We ran r2SCAN+rVV10 on C11H15N3OS (P-1, triclinic) and found that its mean Bader charge (C) is 0.37 e, its mean Bader charge (H) is 0.06 e, its mean Bader charge (O) is -1.24 e, its mean Bader charge (N) is -1.30 e and its mean Bader charge (S) is 0.16 e.
When Au4InTi (Pmmm, orthorhombic) is calculated with r2SCAN, the mean Bader charge (Ti) is 1.56 e, the mean Bader charge (Au) is -0.61 e and the mean Bader charge (In) is 0.89 e.
When CuGaMgRh (Pmmm, orthorhombic) is calculated with r2SCAN, the mean Bader charge (Mg) is 1.60 e, the mean Bader charge (Rh) is -1.25 e, the mean Bader charge (Cu) is -0.56 e and the mean Bader charge (Ga) is 0.21 e.
When BaGa4O7 (P6_3/m, hexagonal) is calculated with r2SCAN, the mean Bader charge (Ba) is 1.63 e, the mean Bader charge (Ga) is 1.96 e and the mean Bader charge (O) is -1.35 e.
When Mg2Sn5 (Pmmn) is calculated with r2SCAN, the mean Bader charge (Mg) is 1.49 e and the mean Bader charge (Sn) is -0.59 e.
When Ag2In4Sr3 (C2/m, monoclinic) is calculated with r2SCAN, the mean Bader charge (Sr) is 1.35 e, the mean Bader charge (Ag) is -0.81 e and the mean Bader charge (In) is -0.61 e.
When RbMgPuSe3 (Cmcm) is calculated with r2SCAN+rVV10, the mean Bader charge (Rb) is 0.82 e, the mean Bader charge (Mg) is 1.63 e, the mean Bader charge (Pu) is 1.72 e and the mean Bader charge (Se) is -1.39 e.
We ran r2SCAN+U on Ba2Np2O7 (Imma, orthorhombic) and found that its mean Bader charge (Ba) is 1.61 e, its mean Bader charge (Np) is 2.70 e and its mean Bader charge (O) is -1.23 e.
When C35H27N3O2 (C2, monoclinic) is calculated with r2SCAN+rVV10, the mean Bader charge (C) is 0.12 e, the mean Bader charge (H) is 0.06 e, the mean Bader charge (O) is -1.13 e and the mean Bader charge (N) is -1.21 e.
When AuCaGaMg (Cmc2_1, orthorhombic) is calculated with r2SCAN, the mean Bader charge (Ca) is 1.36 e, the mean Bader charge (Mg) is 1.40 e, the mean Bader charge (Au) is -2.09 e and the mean Bader charge (Ga) is -0.67 e.
When Ba2Ga3Zn (Fmmm, orthorhombic) is calculated with r2SCAN, the mean Bader charge (Ba) is 1.22 e, the mean Bader charge (Zn) is -0.44 e and the mean Bader charge (Ga) is -0.66 e.
We ran r2SCAN on monoclinic wolframite-type CuWO4 (P2/c) and found that its mean Bader charge (Cu) is 1.32 e, its mean Bader charge (W) is 3.09 e and its mean Bader charge (O) is -1.10 e.
We ran r2SCAN on NbP (I4_1md, tetragonal) and found that its mean Bader charge (Nb) is 1.23 e and its mean Bader charge (P) is -1.23 e.
When Al3HfNi12 (P4/mmm, tetragonal) is calculated with r2SCAN, the mean Bader charge (Hf) is 1.58 e, the mean Bader charge (Ni) is -0.64 e and the mean Bader charge (Al) is 2.02 e.
We ran r2SCAN on PRhSe (Pca2_1, orthorhombic) and found that its mean Bader charge (Rh) is 0.14 e, its mean Bader charge (P) is 0.15 e and its mean Bader charge (Se) is -0.29 e.
When C2H8AgAsF6N2 (Pnma, orthorhombic) is calculated with r2SCAN+rVV10, the mean Bader charge (Ag) is 0.59 e, the mean Bader charge (C) is 0.35 e, the mean Bader charge (As) is 3.26 e, the mean Bader charge (N) is -1.09 e, the mean Bader charge (H) is 0.24 e and the mean Bader charge (F) is -0.71 e.